Calculated properties

r²SCAN run on P solute occupying a host-atom site in the Σ5 (310)/[001] symmetric tilt GB of fcc Cu, boundary decorated with one P atom per 0.20 nm², elongated along its normal at 0 K with the cross-section held fixed, bicrystal cell of 40 sites, smallest width 3.6 Å, interboundary distance 12 Å, strain computed from the undecorated bicrystal's length finished: distance between the Cu-Cu neighbours that the load stretches most (at the highest stress) = 3.35 Å, radius of the largest void, to the nearest nucleus (at the highest stress) = 2.2 Å, largest lateral slip between neighbouring atoms (at the highest stress) = 0.3 Å